{"compound": "ScAl₂B₃N₆", "space_group": "Cm", "system": "neutral native boron interstitial, 36-atom supercell, elemental reference states", "method": "PBEsol", "remark": "doubtful: a reported test of magnetic order or of stability may not show what is said of it", "formation energy E_f [eV]": 0.71}
{"compound": "Pd3AgCu2", "space_group": "P4/mmm", "system": "neutral Cu-on-Pd antisite (8-fold site), 24-atom cell, from the pure elements", "method": "OFR2", "remark": "doubtful: it includes the strain energy of another functional's geometry", "formation energy E_f [eV]": 0.04}
{"compound": "Rb₂Ba₃Cu₂Sb₂S₁₀", "space_group": "C2/m", "system": "neutral antimony-on-sulfur antisite defect (next to 1 Cu and 1 S), 38-atom supercell, elemental reference states", "method": "r2SCAN", "formation energy E_f [eV]": 1.80}
{"compound": "Cs₂NaAsBr₆", "space_group": "Fm3̄m", "system": "neutral hydrogen interstitial, 30-atom supercell, elemental reference states", "method": "PBEsol", "formation energy E_f [eV]": 1.71}
{"compound": "MgAc₂O₄", "space_group": "I4/mmm", "system": "neutral vacancy on the oxygen sublattice (next to 2 Mg), 35-atom supercell, elemental reference states", "method": "PBEsol", "formation energy E_f [eV]": 6.04}
{"compound": "InGa3Al2P6", "space_group": "C222", "system": "neutral Ga-on-Al antisite, 24-atom cell, from the pure elements", "method": "HSE06", "remark": "doubtful: it includes the strain energy of another functional's geometry", "formation energy E_f [eV]": 0.45}
{"compound": "Mg₃Zn₄O₇", "space_group": "C2", "system": "neutral native oxygen interstitial, 28-atom supercell, elemental reference states", "method": "HSE06", "remark": "doubtful: it includes the strain energy of another functional's geometry", "formation energy E_f [eV]": 1.79}
{"compound": "Hg₂AsCl₂", "space_group": "C2/m", "system": "neutral vacancy on the chlorine sublattice (site 2 of 3), 40-atom supercell, elemental reference states", "method": "PBEsol", "remark": "doubtful: a label or description may not fit the structure that was computed", "formation energy E_f [eV]": 1.52}
{"compound": "La₄SbAs₂Te", "space_group": "P2/m", "system": "neutral vacancy on the lanthanum sublattice (next to 3 As, 1 Sb and 2 Te), 32-atom supercell, elemental reference states", "method": "PET-OMat-S (machine-learned potential)", "formation energy E_f [eV]": 3.71}
{"compound": "Pd₂SnSe₃", "space_group": "P3̄", "system": "neutral helium interstitial, 36-atom supercell, elemental reference states", "method": "PET-OMAD-S (machine-learned potential)", "formation energy E_f [eV]": 0.95}
{"compound": "ordered GaTe₀.₂₅Se₀.₇₅", "space_group": "Pmn2₁", "system": "neutral vacancy on the selenium sublattice (site 1 of 3), 32-atom supercell, elemental reference states", "method": "TM", "remark": "doubtful: it includes the strain energy of another functional's geometry", "formation energy E_f [eV]": 3.19}
{"compound": "Zr2TiMo3N6", "space_group": "P312", "system": "neutral Zr-on-Mo antisite (site 3 of 3), 36-atom cell, from the pure elements", "method": "PET-OMat-S (machine-learned potential)", "formation energy E_f [eV]": -1.26}
{"compound": "ordered Ga₀.₂₅Al₀.₇₅N", "space_group": "P4̄m2", "system": "neutral vacancy on the nitrogen sublattice (next to 2 Al and 2 Ga), 32-atom supercell, elemental reference states", "method": "PET-OMat-S (machine-learned potential)", "formation energy E_f [eV]": 3.44}
{"compound": "Ba6PN2", "space_group": "P-1", "system": "neutral Ba vacancy (next to 3 N), 36-atom cell, from the pure elements", "method": "HSE06", "remark": "doubtful: it includes the strain energy of another functional's geometry", "formation energy E_f [eV]": 0.74}
{"compound": "CaCu4Si3", "space_group": "P4/mmm", "system": "neutral Cu vacancy, 32-atom cell, from the pure elements", "method": "PBEsol", "formation energy E_f [eV]": 1.36}
{"compound": "ordered W₀.₂₅Mo₀.₇₅", "space_group": "Pm3̄n", "system": "neutral vacancy on the tungsten sublattice, tungsten-rich, 32 atoms/cell", "method": "r²SCAN+SOC", "remark": "doubtful: it includes the strain energy of another functional's geometry", "formation energy E_f [eV]": 3.33}